Relaxed structures from a DFT study of Zr on Ga's site next to a vacancy of Ga in Ga2O3 (C2/m)

They can include metastable forms and reference structures, such as a clean host or a free molecule. Learned potentials proposed many of the starting structures, and made any amorphous part.

A periodic cell (Ga66O102Zr, charge -1, net moment 1 μB), relaxed in HSE06:
169
Lattice="-3.3507 -4.5598 -11.2842 -1.3888 -12.1593 5.641 -10.8679 6.0797 -5.6454" pbc="T T T"
Ga -13.532 -1.537 -15.257
Ga -13.536 1.511 -15.253
O -13.053 -4.559 -13.516
O -13.063 -1.526 -13.49
O -13.074 1.51 -13.486
Ga -10.167 0.025 -12.955
Ga -10.186 -3.032 -12.938
O -9.188 -4.552 -12.665
O -9.192 -1.508 -12.663
Ga -13.375 -6.078 -12.358
Ga -13.389 -3.055 -12.329
Ga -13.391 -0.007 -12.321
O -11.525 -6.094 -11.704
O -11.508 0.008 -11.655
O -5.395 -4.561 -11.629
O -11.518 -3.021 -11.643
O -13.582 -4.532 -10.96
O -13.584 -7.623 -10.941
O -7.448 -6.081 -10.936
O -7.432 -3.029 -10.927
O -13.573 -1.508 -10.92
Ga -11.663 1.519 -10.252
Ga -11.686 -10.617 -10.245
Ga -5.569 -6.082 -10.233
Ga -11.712 -4.605 -10.151
Ga -5.547 -3.033 -10.23
Ga -11.678 -1.533 -10.24
Ga -11.716 -7.513 -10.126
O -9.774 -7.613 -9.933
O -3.646 -6.094 -9.921
O -9.767 -4.533 -9.927
O -9.764 -1.493 -9.923
O -9.756 1.568 -9.908
Ga -8.823 -6.073 -9.655
Ga -8.786 -9.125 -9.647
Ga -8.785 -3.015 -9.647
Ga -8.786 0.038 -9.628
O -12.018 -12.149 -9.09
O -12.018 -9.109 -9.077
O -5.872 -7.611 -9.086
O -12.097 -6.054 -9.112
O -5.87 -4.556 -9.077
O -12.023 -3.031 -9.069
O -5.868 -1.512 -9.075
O -12.002 -0.001 -9.092
O -12.071 2.999 -9.047
O -8.256 -9.163 -7.889
O -8.209 -6.082 -7.938
O -8.254 -2.996 -7.891
O -8.328 0.002 -7.855
O -8.337 -12.154 -7.842
Ga -5.423 -13.671 -7.286
Ga -5.43 -10.644 -7.309
Ga -11.565 -9.055 -7.301
Ga -5.401 -7.606 -7.315
Ga -5.4 -4.56 -7.308
Ga -11.562 -3.106 -7.3
Ga -5.416 -1.509 -7.298
Ga -11.553 -0.029 -7.318
Ga -11.563 3.016 -7.29
O -4.432 -12.158 -7.014
O -10.58 -10.609 -7.028
O -4.433 -9.129 -7.03
O -10.458 -7.639 -6.982
O -4.429 -6.084 -7.023
O -10.457 -4.523 -6.981
O -4.437 -3.035 -7.013
O -10.575 -1.55 -7.028
O -10.574 1.502 -7.012
O -10.579 4.553 -7.029
Ga -8.534 -7.626 -6.794
Ga -8.536 -4.535 -6.799
Ga -8.668 -13.673 -6.687
Ga -8.676 -10.635 -6.675
Ga -2.53 -3.048 -6.678
Ga -8.669 -1.522 -6.688
Ga -8.658 1.515 -6.711
O -6.771 -13.679 -6.001
O -6.766 -10.654 -6.005
O -12.919 -9.131 -6.009
O -6.739 -7.624 -6.02
O -6.744 -4.543 -6.021
O -6.769 -1.503 -6.013
O -6.776 1.53 -6.013
O -12.941 -6.08 -5.87
Zr -10.885 -6.08 -5.717
O -8.812 -6.084 -5.434
O -8.825 -12.157 -5.277
O -8.802 -9.135 -5.272
O -2.706 -4.572 -5.273
O -8.807 -3.029 -5.283
O -2.729 -1.547 -5.26
O -8.829 0.001 -5.291
O -8.835 3.033 -5.273
Ga -6.925 -12.157 -4.594
Ga -6.937 -9.133 -4.589
Ga -7.017 -6.081 -4.592
Ga -6.953 -3.035 -4.596
Ga -6.952 0.005 -4.603
Ga -6.943 3.045 -4.591
Ga -13.184 -7.622 -4.495
O -5.022 -15.196 -4.273
O -5.011 -12.159 -4.266
O -5.026 -9.13 -4.27
O -11.254 -7.581 -4.311
O -5.065 -6.08 -4.285
O -11.259 -4.577 -4.318
O -5.045 -3.047 -4.272
O -11.145 -1.568 -4.278
O -5.046 0.006 -4.269
O -11.152 1.499 -4.285
Ga -4.023 -13.676 -3.968
Ga -4.011 -10.643 -3.983
Ga -10.175 -9.022 -3.996
Ga -4.065 -7.592 -3.994
Ga -4.06 -4.571 -3.989
Ga -10.176 -3.139 -4.004
Ga -4.077 -1.521 -3.978
Ga -10.177 -0.037 -3.997
O -7.264 -10.65 -3.424
O -7.282 -7.604 -3.445
O -7.29 -4.561 -3.447
O -7.27 -1.512 -3.447
O -7.278 1.527 -3.438
O -3.594 -13.693 -2.191
O -3.606 -10.623 -2.196
O -9.739 -9.106 -2.211
O -3.602 -7.588 -2.218
O -9.682 -6.086 -2.163
O -3.598 -4.563 -2.214
O -9.736 -3.061 -2.227
O -3.604 -1.522 -2.208
O -3.601 1.528 -2.201
Ga -6.796 -10.647 -1.652
Ga -6.824 -7.597 -1.67
Ga -6.834 -4.558 -1.669
Ga -6.827 -1.516 -1.671
O -5.803 -12.159 -1.355
O -5.839 -9.109 -1.366
O -5.84 -6.077 -1.379
O -11.963 -4.571 -1.394
O -5.841 -3.043 -1.385
Ga -3.851 -12.157 -1.072
Ga -3.922 -9.106 -1.051
Ga -3.927 -6.079 -1.055
Ga -3.932 -3.042 -1.055
Ga -10.08 -7.638 -1.001
Ga -10.07 -4.517 -1.006
Ga -3.93 0.001 -1.048
O -2.054 -9.106 -0.369
O -8.181 -7.592 -0.386
O -2.031 -6.082 -0.376
O -8.189 -4.626 -0.4
O -2.042 -3.043 -0.363
O -4.119 -10.609 0.379
O -4.089 -7.586 0.36
O -10.237 -6.095 0.383
O -4.084 -4.563 0.352
Ga -2.181 -7.608 1.028
Ga -2.196 -4.571 1.039
Ga -2.318 -10.621 1.151
O -6.427 -9.105 1.37
O -6.421 -6.083 1.361
Ga -5.46 -10.634 1.669
Ga -5.423 -7.594 1.663
O -2.594 -9.083 2.241
O -2.518 -6.091 2.194
O -2.673 -12.162 2.285
Ga -2.094 -12.165 4.007

A periodic cell (Ga66O102Zr, charge -2), relaxed in HSE06:
169
Lattice="-3.3507 -4.5598 -11.2842 -1.3888 -12.1593 5.641 -10.8679 6.0797 -5.6454" pbc="T T T"
Ga -13.553 1.477 -15.268
O -13.076 -4.572 -13.539
O -13.08 -1.534 -13.517
O -13.101 1.464 -13.487
Ga -10.16 -3.005 -12.951
Ga -10.157 0.079 -12.929
O -9.177 -4.52 -12.661
O -9.197 -1.471 -12.648
Ga -13.387 -6.119 -12.422
Ga -13.4 -3.056 -12.383
Ga -13.393 -0.041 -12.321
O -11.553 -6.065 -11.748
O -11.531 -3.018 -11.679
O -5.348 -4.491 -11.642
O -11.506 0.006 -11.64
O -7.345 -6.074 -11.051
O -13.581 -7.589 -10.995
O -13.583 -4.543 -10.987
O -7.441 -3.028 -10.913
O -13.57 -1.515 -10.923
Ga -11.734 -7.615 -10.287
Ga -11.726 -4.553 -10.303
Ga -11.71 -10.607 -10.198
Ga -5.668 -6.086 -10.202
Ga -5.562 -3.06 -10.249
Ga -11.668 -1.551 -10.216
Ga -11.648 1.503 -10.239
O -9.778 -10.57 -9.893
O -3.698 -6.106 -9.915
O -9.756 -1.563 -9.908
O -9.744 1.543 -9.909
O -9.877 -7.562 -9.836
O -9.877 -4.575 -9.849
Ga -8.799 -8.995 -9.625
Ga -8.789 -3.147 -9.632
Ga -8.799 -0.013 -9.627
O -11.926 -6.072 -9.151
O -12.012 -12.142 -9.051
O -5.877 -7.632 -9.063
O -5.87 -4.547 -9.051
O -12.074 -3.055 -9.074
O -5.866 -1.517 -9.092
O -11.994 -0.022 -9.081
O -12.016 2.989 -9.054
O -12.079 -9.092 -9.044
Ga -10.059 -6.069 -8.653
O -8.284 -9.111 -7.856
O -8.346 -6.076 -7.893
O -8.277 -3.045 -7.866
O -8.329 -0.022 -7.854
O -8.353 -12.133 -7.84
Ga -5.433 -13.683 -7.297
Ga -5.444 -10.648 -7.326
Ga -11.548 -8.948 -7.297
Ga -5.415 -7.609 -7.302
Ga -5.398 -4.565 -7.291
Ga -11.552 -3.211 -7.315
Ga -5.449 -1.531 -7.317
Ga -11.553 -0.084 -7.304
Ga -11.548 2.983 -7.276
O -4.448 -12.161 -7.016
O -10.59 -10.535 -7.011
O -4.445 -9.139 -7.019
O -10.496 -7.443 -7.013
O -4.434 -6.095 -6.996
O -10.496 -4.71 -7.024
O -4.42 -3.029 -7.019
O -10.587 -1.626 -7.031
O -10.566 1.449 -7.02
O -10.577 4.519 -7.024
Ga -8.678 -13.672 -6.677
Ga -8.683 -10.606 -6.691
Ga -8.543 -7.58 -6.714
Ga -8.537 -4.57 -6.715
Ga -2.521 -3.131 -6.674
Ga -8.673 -1.549 -6.707
Ga -8.665 1.517 -6.704
O -6.774 -13.65 -6.006
O -6.767 -10.646 -6.008
O -12.923 -9.123 -6.028
O -6.736 -7.604 -5.991
O -6.727 -4.551 -5.992
O -6.768 -1.517 -6.017
O -6.779 1.51 -6.017
O -12.803 -6.085 -5.858
Ga -10.782 -6.093 -5.513
O -8.836 -6.075 -5.366
O -8.836 -12.149 -5.278
O -8.806 -9.115 -5.276
O -2.7 -4.578 -5.255
O -8.797 -3.046 -5.293
O -2.695 -1.561 -5.275
O -8.823 -0.026 -5.294
O -8.835 3.017 -5.285
Ga -6.944 -12.159 -4.612
Ga -6.947 -9.113 -4.595
Ga -6.935 -3.023 -4.583
Ga -6.942 0.01 -4.601
Ga -6.955 3.071 -4.59
Ga -13.099 -7.629 -4.486
Ga -7.048 -6.068 -4.529
O -11.211 -7.585 -4.392
O -11.219 -4.605 -4.401
O -5.043 -15.224 -4.281
O -5.038 -9.087 -4.296
O -5.071 -6.055 -4.264
O -5.027 -3.03 -4.304
O -11.144 -1.59 -4.291
O -5.019 0.03 -4.318
O -11.155 1.482 -4.283
O -5.007 -12.16 -4.243
Ga -4.044 -13.724 -4.094
Ga -4.056 -10.598 -4.087
Ga -10.172 -9.026 -3.996
Ga -4.064 -7.557 -3.995
Ga -4.063 -4.551 -3.963
Ga -10.169 -3.17 -4.037
Ga -4.064 -1.505 -3.999
Ga -10.181 -0.051 -4.023
Ga -10.199 3.027 -4.016
O -7.251 -10.645 -3.442
O -7.264 -7.617 -3.426
O -7.27 -4.527 -3.426
O -7.229 -1.497 -3.435
O -7.261 1.537 -3.445
O -3.564 -13.783 -2.301
O -3.578 -10.524 -2.299
O -9.72 -3.077 -2.272
O -3.559 -1.511 -2.271
O -9.717 -9.133 -2.223
O -3.619 -7.537 -2.217
O -9.615 -6.119 -2.151
O -3.607 -4.529 -2.194
O -3.607 1.533 -2.185
Ga -6.834 -10.632 -1.662
Ga -6.858 -7.588 -1.643
Ga -6.848 -4.548 -1.644
Ga -6.782 -1.499 -1.636
O -5.831 -12.162 -1.399
O -5.835 -9.114 -1.38
O -5.863 -6.072 -1.363
O -11.955 -4.553 -1.398
O -5.839 -3.042 -1.373
Ga -10.019 -4.645 -1.174
Zr -3.732 -12.159 -1.147
Ga -10.027 -7.559 -1.116
Ga -3.934 -9.017 -1.042
Ga -3.949 -6.025 -1.036
Ga -3.922 -2.975 -1.011
Ga -3.904 -0.044 -1.011
O -2.066 -9.125 -0.4
O -2.036 -6.112 -0.374
O -2.006 -3.128 -0.36
O -8.145 -7.636 -0.312
O -8.17 -4.543 -0.339
O -4.098 -10.6 0.383
O -4.103 -7.579 0.366
O -10.223 -6.098 0.429
O -4.099 -4.564 0.374
Ga -2.179 -7.609 1.017
Ga -2.201 -4.562 1.031
Ga -2.238 -10.635 1.145
O -6.417 -9.086 1.378
Ga -5.447 -10.607 1.691
Ga -5.456 -7.539 1.665
O -2.565 -9.096 2.219
O -2.52 -6.099 2.185
O -2.629 -12.167 2.269
Ga -2.048 -12.176 4.004

A periodic cell (Ga66O102Zr, charge -1, net moment 1 μB), relaxed in HSE06:
169
Lattice="-3.3507 -4.5598 -11.2842 -1.3888 -12.1593 5.641 -10.8679 6.0797 -5.6454" pbc="T T T"
Ga -13.555 1.511 -15.278
O -13.089 -4.543 -13.528
O -13.093 -1.501 -13.514
O -13.089 1.514 -13.499
Ga -10.169 -3.016 -12.956
Ga -10.167 0.05 -12.943
O -9.187 -4.528 -12.661
O -9.199 -1.488 -12.656
Ga -13.42 -6.08 -12.404
Ga -13.435 -3.02 -12.378
Ga -13.415 0.004 -12.332
O -11.567 -6.077 -11.742
O -5.357 -4.489 -11.651
O -11.548 -3.018 -11.69
O -11.515 0.005 -11.652
O -13.621 -7.619 -10.986
O -7.36 -6.07 -11.041
O -13.616 -4.541 -10.984
O -7.445 -3.029 -10.915
O -13.572 -1.506 -10.937
Ga -11.775 -7.646 -10.338
Ga -11.767 -4.52 -10.349
Ga -11.67 1.488 -10.254
Ga -11.693 -10.631 -10.218
Ga -5.669 -6.07 -10.206
Ga -5.554 -3.042 -10.25
Ga -11.679 -1.54 -10.232
O -9.889 -7.631 -9.879
O -3.695 -6.07 -9.928
O -9.885 -4.542 -9.887
O -9.768 -1.575 -9.903
O -9.761 1.484 -9.918
Ga -8.773 -9.046 -9.602
Ga -8.77 -3.129 -9.614
Ga -8.786 -0.051 -9.631
O -12.039 -6.081 -9.212
O -12.026 -12.151 -9.073
O -12.105 -9.121 -9.084
O -5.888 -7.609 -9.065
O -5.881 -4.531 -9.061
O -12.103 -3.046 -9.092
O -5.88 -1.511 -9.09
O -12.02 -0.022 -9.084
O -12.007 2.992 -9.079
Zr -10.103 -6.084 -8.532
O -8.316 -0.016 -7.859
O -8.334 -12.157 -7.847
O -8.26 -9.121 -7.83
O -8.254 -3.048 -7.845
O -8.26 -6.085 -7.698
Ga -5.447 -13.68 -7.3
Ga -5.452 -10.634 -7.312
Ga -11.551 -9.011 -7.328
Ga -5.453 -7.59 -7.297
Ga -5.433 -4.548 -7.294
Ga -11.553 -3.154 -7.333
Ga -5.447 -1.526 -7.314
Ga -11.558 -0.06 -7.308
Ga -11.564 2.991 -7.294
O -10.464 -7.573 -7.077
O -10.46 -4.587 -7.084
O -4.46 -12.157 -7.036
O -10.583 -10.579 -7.026
O -4.469 -9.113 -7.019
O -4.462 -6.075 -6.996
O -4.439 -3.029 -7.011
O -10.577 -1.588 -7.036
O -10.566 1.469 -7.031
O -10.59 4.532 -7.044
Ga -8.675 -13.689 -6.684
Ga -8.669 -10.637 -6.701
Ga -2.523 -3.04 -6.704
Ga -8.659 -1.536 -6.715
Ga -8.666 1.502 -6.694
Ga -8.595 -7.643 -6.569
Ga -8.585 -4.522 -6.58
O -6.78 -13.66 -6.009
O -6.772 -10.646 -5.995
O -12.893 -9.109 -6.02
O -6.771 -1.511 -6.004
O -6.785 1.526 -6.007
O -6.732 -7.618 -5.936
O -12.995 -6.084 -5.901
O -6.727 -4.536 -5.945
O -8.834 -12.157 -5.285
O -2.692 -4.553 -5.277
O -8.798 -3.026 -5.257
O -2.678 -1.511 -5.3
O -8.825 -0.008 -5.295
O -8.846 3.043 -5.281
O -8.803 -9.137 -5.241
O -8.782 -6.081 -5.182
Ga -6.939 -12.157 -4.606
Ga -6.908 -9.127 -4.56
Ga -13.058 -7.669 -4.57
Ga -6.904 -3.018 -4.56
Ga -6.937 0.005 -4.598
Ga -6.952 3.051 -4.591
Ga -6.916 -6.074 -4.525
O -5.029 -15.191 -4.28
O -5.022 -12.153 -4.275
O -5.007 -9.113 -4.251
O -11.152 -7.64 -4.302
O -11.158 -4.56 -4.312
O -5.001 -3.02 -4.277
O -11.156 -1.52 -4.295
O -5.025 0.024 -4.296
O -11.162 1.521 -4.288
O -5.006 -6.065 -4.239
Ga -4.044 -13.68 -3.995
Ga -4.03 -10.638 -3.987
Ga -10.17 -9.155 -3.973
Ga -4.02 -7.589 -3.969
Ga -10.204 -6.098 -4.006
Ga -4.02 -4.538 -3.957
Ga -10.177 -3.043 -4.009
Ga -4.027 -1.49 -4.005
Ga -10.177 0.007 -4.016
Ga -10.215 3.062 -4.004
O -7.267 -10.645 -3.427
O -7.252 -7.611 -3.396
O -7.252 -4.539 -3.404
O -7.25 -1.501 -3.429
O -7.283 1.531 -3.445
O -3.526 -1.502 -2.268
O -3.596 -13.679 -2.222
O -3.601 -10.637 -2.207
O -9.718 -9.135 -2.201
O -3.595 -7.587 -2.189
O -9.754 -6.105 -2.223
O -3.594 -4.534 -2.182
O -9.737 -3.059 -2.241
O -3.594 1.52 -2.196
Ga -6.826 -10.638 -1.651
Ga -6.814 -7.601 -1.623
Ga -6.806 -4.545 -1.633
Ga -6.793 -1.501 -1.639
O -5.848 -12.163 -1.378
O -11.98 -4.567 -1.418
O -5.831 -3.029 -1.361
O -5.832 -9.126 -1.35
O -5.839 -6.076 -1.343
Ga -3.95 -12.162 -1.106
Ga -10.085 -4.585 -1.089
Ga -3.915 -9.114 -1.043
Ga -10.07 -7.61 -1.044
Ga -3.926 -6.052 -1.034
Ga -3.913 -2.972 -1.008
Ga -3.918 -0.043 -1.01
O -2.025 -9.143 -0.372
O -8.175 -7.599 -0.352
O -2.034 -6.104 -0.369
O -8.203 -4.582 -0.392
O -2.006 -3.111 -0.361
O -4.084 -10.639 0.369
O -4.09 -7.603 0.369
O -10.241 -6.097 0.351
O -4.095 -4.567 0.38
Ga -2.2 -7.585 1.031
Ga -2.209 -4.546 1.04
Ga -2.198 -10.595 1.07
O -6.422 -9.099 1.374
O -6.423 -6.039 1.393
Ga -5.431 -10.62 1.673
Ga -5.44 -7.566 1.661
O -2.517 -12.173 2.18
O -2.544 -9.099 2.206
O -2.532 -6.079 2.195
Ga -2.097 -12.179 3.976
